Simulation summary

With DFT (r2SCAN), we obtain for N replacing O near the interface between an Al2SiO5 overlayer and GaN(0001) (depth 0.8 Å in the amorphous Al2SiO5 from interface 1 (Ga-polar (0001) GaN/a-Al2SiO5), site with 2 Al and 1 Ga neighbours) (remark: one site in one model; a metastable level in HSE06; the glass itself may hold the carrier; not converged with the cell's size; the same calculation in HSE06 missed its lab check) a Fermi level position above the GaN VBM where the stable charge state changes between +1 and 0 of 0.16 eV.
Calculations on an O vacancy decorated with 2 H atoms in the interfacial region of Al2O3 on GaN(0001) (2.7 Å into amorphous Al2O3 from interface 1 (Ga face, (0001), of GaN)) with TASK (remark: one site in one model; the passivant doesn't stay bonded at the defect; includes a wider rearrangement of the stack; the same calculation in HSE06 missed its lab check) yield a Fermi level position above the GaN VBM where the stable charge state changes between +4 and +2 of 0.78 eV.
Calculations on V_Ga close to the coherent Al0.5Ga0.5N/GaN(0001) heterointerface, Al0.5Ga0.5N strained to GaN (6.2 Å into the GaN from interface 1 (Ga-face (0001) GaN against Al0.5Ga0.5N), site bonded to 4 N) with hybrid DFT (HSE06) (remark: one site in one model; a metastable level; a broken-symmetry spin state; this method missed its lab check) yield a Fermi level position above the GaN VBM where the stable charge state changes between +1 and 0 of 0.70 eV, a distance below the GaN CBM of the Fermi level at which charge states +1 and 0 have equal formation energy of 2.51 eV, a Fermi level position above the Al0.5Ga0.5N VBM where the stable charge state changes between +1 and 0 of 1.17 eV and a distance below the Al0.5Ga0.5N CBM of the Fermi level at which charge states +1 and 0 have equal formation energy of 2.97 eV.
With HISS, we obtain for V_Ga close to the coherent Al0.25Ga0.75N/GaN(0001) heterointerface, Al0.25Ga0.75N strained to GaN (1.0 Å into the GaN from interface 1 (Ga-face (0001) GaN against Al0.25Ga0.75N), site bonded to 4 N) (remark: one site in one model; a metastable level in HSE06; the defect moves or rebonds away from this site; the same calculation in HSE06 missed its lab check) a Fermi level position above the GaN VBM where the stable charge state changes between +3 and +2 of 1.41 eV.
With DFT (r2SCAN), we obtain for an N vacancy near the interface of Si3N4 on the polar faces of GaN (5.1 Å into the amorphous Si3N4 from interface 1, the Ga face, (0001), of GaN against Si3N4) (remark: one site in one model; includes a wider rearrangement of the stack; the same calculation in HSE06 missed its lab check) a Fermi level position above the GaN VBM where the stable charge state changes between +1 and 0 of 1.88 eV.
With HISS, we obtain for an O vacancy with added 2 H near the interface of HfO2 on GaN(0001) (0.8 Å into the amorphous HfO2 from interface 1, the Ga face, (0001), of GaN against HfO2) (remark: one site in one model; a metastable level in HSE06; the passivant doesn't stay bonded at the defect; includes a wider rearrangement of the stack; the same calculation in HSE06 missed its lab check) a Fermi level position above the GaN VBM where the stable charge state changes between +4 and +3 of 1.84 eV, a Fermi level position above the GaN VBM where the stable charge state changes between +3 and +2 of 1.15 eV and a Fermi level position above the GaN VBM where the stable charge state changes between +1 and 0 of 0.68 eV.
With HISS, we obtain for a Ge_Ga substituent at a Ga dangling-bond site with three N back-bonds near the SiO2/polar-GaN interfaces (in the GaN, 0.6 Å away from interface 1 with SiO2, gallium face (0001)) (remark: one site in one model; one charge is only metastable; the carrier is trapped on other atoms nearby; the same calculation in HSE06 missed its lab check) a Fermi level position above the GaN VBM where the stable charge state changes between -1 and -2 of 4.70 eV.